DFT results

MACE-MPA-0 (machine-learned potential) gives rutile chromium dioxide(100) surface (P42/mnm) (8.8 Å thick layer) a surface energy of 0.87 J/m².
r2SCAN predicts that trigonal GaAl2P3(11-20) surface (P3m1) (9.7 Å thick layer) has a surface energy of 1.00 J/m².
LDA predicts that trigonal GeSiCSn(11-20) surface (P3m1) (7.4 Å thick layer) (remark: doubtful: it includes the strain energy of another functional's geometry) has a surface energy of 1.02 J/m².
WC gives rhombohedral dicalcium nitride(11-20) surface (R-3m) (7.1 Å thick layer) (remark: doubtful: it includes the strain energy of another functional's geometry) a surface energy of 0.99 J/m².
PBEsol gives the (111) surface of Al (Fm-3m) (9.3 Å film) a surface energy of 1.00 J/m². Experimentally, Al (Fm-3m) has a mean surface energy of 1.08 J/m² (at the melting point).
revPBE gives the (001) surface of Pt (Fm-3m) (3.9 Å film) (remark: doubtful: it includes the strain energy of another functional's geometry) a surface energy of 1.64 J/m². In experiments on Pt (Fm-3m), the mean surface energy is 2.28 J/m² (polycrystal).
PET-OMat-S (machine-learned potential) gives monoclinic lead sesquioxide(010) surface (P21/c) (5.8 Å thick layer) a surface energy of 0.41 J/m².
WC predicts that the (110) surface of B2 LuAu (Pm-3m) (15.0 Å film) (remark: doubtful: it includes the strain energy of another functional's geometry) has a surface energy of 1.22 J/m².